{"compound": "Si: silicon with 2 Si removed, in charge state +1, structure 3a47be", "method": "PBEsol", "energy from the start [eV]": -1.27}
{"compound": "HfO2: monoclinic HfO2 with 1 Ag, 1 F and 1 H added, in charge state +2, structure 6c94d6", "method": "PBEsol", "energy from the start [eV]": -1.31}